First-principles data

We ran HSE06 + Boltzmann transport with a constant mean free path on trigonal Li7 Pb2 (#164) (relaxed using the r2SCAN functional) (remark: the same calculation in r2SCAN missed its lab check; so anisotropic that a polycrystal's value can lie far from the mean) and found that its low-field Hall coefficient R_0 for H ∥ a at T = 295 K is 9.81 ×10⁻¹⁰ m³/C, its low-field ordinary Hall coefficient R_H at 295 K for B ∥ c is 8.45 ×10⁻¹⁰ m³/C and its ordinary R_H at 295 K (low-field limit, directional average, negative if electron-like) is 9.35 ×10⁻¹⁰ m³/C.
When rhombohedral Rh3 Se8 (#148) (relaxed using the r2SCAN functional) is calculated with r2SCAN + Boltzmann transport with a constant relaxation time (remark: this method missed its lab check on Hall coefficients for a constant mean free path; so anisotropic that a polycrystal's value can lie far from the mean), the low-field Hall coefficient R_0 for H ∥ a at T = 295 K is -4.57 ×10⁻¹⁰ m³/C, the low-field ordinary Hall coefficient R_H at 295 K for B ∥ c is -12.3 ×10⁻¹⁰ m³/C and the ordinary R_H at 295 K (low-field limit, directional average, negative if electron-like) is -7.14 ×10⁻¹⁰ m³/C.
We ran HSE06 + Boltzmann transport with a constant mean free path on tetragonal Ga6 Y1 (#125) (relaxed using the r2SCAN functional) (remark: the same calculation in r2SCAN missed its lab check; so anisotropic that a polycrystal's value can lie far from the mean) and found that its low-field Hall coefficient R_0 for H ∥ a at T = 295 K is -5.19 ×10⁻¹⁰ m³/C, its low-field ordinary Hall coefficient R_H at 295 K for B ∥ c is 0.577 ×10⁻¹⁰ m³/C and its ordinary R_H at 295 K (low-field limit, directional average, negative if electron-like) is -3.27 ×10⁻¹⁰ m³/C.
We ran PBEsol + Boltzmann transport with a constant mean free path on orthorhombic Pd2 Zn1 (#62) (at the r2SCAN equilibrium geometry, lattice constants ordered b < a < c) (remark: the same calculation in r2SCAN missed its lab check) and found that its low-field Hall coefficient R_0 for H ∥ a at T = 295 K is -4.37 ×10⁻¹⁰ m³/C, its ordinary R_H at 295 K (H ∥ b, low-field limit, negative if electron-like) is -2.04 ×10⁻¹⁰ m³/C, its low-field ordinary Hall coefficient R_H at 295 K for B ∥ c is 1.71 ×10⁻¹⁰ m³/C and its ordinary R_H at 295 K (low-field limit, directional average, negative if electron-like) is -1.57 ×10⁻¹⁰ m³/C.
When B2 LaAg (relaxed using the r2SCAN functional) is calculated with LAK + Boltzmann transport with a constant relaxation time (remark: the same calculation in r2SCAN missed its lab check on Hall coefficients for a constant mean free path; the lattice has imaginary phonons at 295 K in one or more functionals), the low-field Hall coefficient R_0 at T = 295 K is 1.20 ×10⁻¹⁰ m³/C.
We ran r2SCAN+SOC + Boltzmann transport with a constant relaxation time on rhombohedral O1 Zr3 (#155) (relaxed using the r2SCAN functional) (remark: the same calculation in r2SCAN missed its lab check on Hall coefficients for a constant mean free path; so anisotropic that a polycrystal's value can lie far from the mean) and found that its low-field Hall coefficient R_0 for H ∥ a at T = 295 K is -10.0 ×10⁻¹⁰ m³/C, its low-field ordinary Hall coefficient R_H at 295 K for B ∥ c is 2.16 ×10⁻¹⁰ m³/C and its ordinary R_H at 295 K (low-field limit, directional average, negative if electron-like) is -5.97 ×10⁻¹⁰ m³/C.
When tetragonal Co1 Ga8 Y2 (#123) (relaxed using the r2SCAN functional) is calculated with LAK + Boltzmann transport with a constant relaxation time (remark: the same calculation in r2SCAN missed its lab check on Hall coefficients for a constant mean free path; so anisotropic that a polycrystal's value can lie far from the mean), the low-field Hall coefficient R_0 for H ∥ a at T = 295 K is -1.87 ×10⁻¹⁰ m³/C, the low-field ordinary Hall coefficient R_H at 295 K for B ∥ c is -3.54 ×10⁻¹⁰ m³/C and the ordinary R_H at 295 K (low-field limit, directional average, negative if electron-like) is -2.42 ×10⁻¹⁰ m³/C.
We ran HSE06 + Boltzmann transport with a constant relaxation time on tetragonal B2 C1 Lu1 Ni2 (#139) (relaxed using the r2SCAN functional) (remark: the same calculation in r2SCAN missed its lab check on Hall coefficients for a constant mean free path) and found that its low-field Hall coefficient R_0 for H ∥ a at T = 295 K is -1.46 ×10⁻¹⁰ m³/C, its low-field ordinary Hall coefficient R_H at 295 K for B ∥ c is -1.51 ×10⁻¹⁰ m³/C and its ordinary R_H at 295 K (low-field limit, directional average, negative if electron-like) is -1.48 ×10⁻¹⁰ m³/C.
When orthorhombic C7 Re2 Sc5 (#65) (at the r2SCAN equilibrium geometry, lattice constants ordered c < a < b) is calculated with PBEsol + Boltzmann transport with a constant mean free path (remark: the same calculation in r2SCAN missed its lab check; a component's sign depends on the scattering that is assumed; so anisotropic that a polycrystal's value can lie far from the mean), the low-field Hall coefficient R_0 for H ∥ a at T = 295 K is 7.60 ×10⁻¹⁰ m³/C, the ordinary R_H at 295 K (H ∥ b, low-field limit, negative if electron-like) is -1.40 ×10⁻¹⁰ m³/C, the low-field ordinary Hall coefficient R_H at 295 K for B ∥ c is 14.7 ×10⁻¹⁰ m³/C and the ordinary R_H at 295 K (low-field limit, directional average, negative if electron-like) is 6.96 ×10⁻¹⁰ m³/C.
We ran HSE06 + Boltzmann transport with a constant mean free path on LiLaSn2 (Cmcm) (r2SCAN structure, axes c < a < b) (remark: the same calculation in r2SCAN missed its lab check; so anisotropic that a polycrystal's value can lie far from the mean) and found that its low-field Hall coefficient R_0 for H ∥ a at T = 295 K is -28.9 ×10⁻¹⁰ m³/C, its ordinary R_H at 295 K (H ∥ b, low-field limit, negative if electron-like) is 2.21 ×10⁻¹⁰ m³/C, its low-field ordinary Hall coefficient R_H at 295 K for B ∥ c is -20.1 ×10⁻¹⁰ m³/C and its ordinary R_H at 295 K (low-field limit, directional average, negative if electron-like) is -15.6 ×10⁻¹⁰ m³/C.
We ran r2SCAN+SOC + Boltzmann transport with a constant relaxation time on orthorhombic Ga1 Lu6 Ni2 (#71) (r²SCAN geometry, a < b < c setting) (remark: the same calculation in r2SCAN missed its lab check on Hall coefficients for a constant mean free path; a component's sign depends on the scattering that is assumed) and found that its low-field Hall coefficient R_0 for H ∥ a at T = 295 K is -1.48 ×10⁻¹⁰ m³/C, its ordinary R_H at 295 K (H ∥ b, low-field limit, negative if electron-like) is 10.6 ×10⁻¹⁰ m³/C, its low-field ordinary Hall coefficient R_H at 295 K for B ∥ c is 6.41 ×10⁻¹⁰ m³/C and its ordinary R_H at 295 K (low-field limit, directional average, negative if electron-like) is 5.19 ×10⁻¹⁰ m³/C.
When body-centered cubic Sr (relaxed using the r2SCAN functional) is calculated with r2SCAN+SOC + Boltzmann transport with a constant relaxation time (remark: the same calculation in r2SCAN missed its lab check on Hall coefficients for a constant mean free path), the low-field Hall coefficient R_0 at T = 295 K is 13.3 ×10⁻¹⁰ m³/C.